DFT results

We ran DFT (r2SCAN) on a (201)-oriented WMnIr$_6$ surface [P4/mmm] (outermost layer WMnIr$_6$, subsurface WMnIr$_6$) and found that its perpendicular relaxation of the outermost iridium atoms away from the slab's central plane is -0.06 Å, its perpendicular relaxation of the outermost tungsten atoms away from the slab's central plane is -0.12 Å and its perpendicular relaxation of the outermost manganese atoms away from the slab's central plane is 0.10 Å.
We ran DFT (r2SCAN) on a (110)-oriented TiW surface [Fd-3m] (outermost layer TiW, subsurface TiW) and found that its perpendicular relaxation of the outermost titanium atoms away from the slab's central plane is 0.06 Å and its perpendicular relaxation of the outermost tungsten atoms away from the slab's central plane is -0.20 Å.
We ran DFT (r2SCAN) on a (010)-oriented Zr$_6$O$_2$N surface [Pnnm] (outermost layer Zr, subsurface 2 Zr) and found that its perpendicular relaxation of the outermost zirconium atoms away from the slab's central plane is -0.18 Å.
When the (111) surface of cubic GeTe [Fm-3m] (ending in half a plane of Ge over Te) is calculated with r2SCAN+rVV10, the perpendicular relaxation of the outermost germanium atoms away from the slab's central plane is -0.32 Å.
When a (10-11)-oriented AgMo$_6$S$_8$ surface [R-3] (outermost layer half a layer of Ag, subsurface S) is calculated with DFT (r2SCAN), the perpendicular relaxation of the outermost silver atoms away from the slab's central plane is -1.31 Å.
We ran DFT (r2SCAN) on a (100)-oriented Co$_{21}$Ga$_2$B$_6$ surface [Fm-3m] (outermost layer half a layer of Ga, subsurface B) and found that its perpendicular relaxation of the outermost gallium atoms away from the slab's central plane is -0.19 Å.
We ran DFT (r2SCAN) on a (011)-oriented Ag(AsF$_6$)F surface [Pnma] (outermost layer F, subsurface F) and found that its perpendicular relaxation of the outermost fluorine atoms away from the slab's central plane is -0.01 Å.
We ran DFT (r2SCAN) on the (021) surface of Zr3Fe2Si3 [Cmcm] (ending in ZrFe over Si) and found that its perpendicular relaxation of the outermost zirconium atoms away from the slab's central plane is -0.16 Å and its perpendicular relaxation of the outermost iron atoms away from the slab's central plane is -0.08 Å.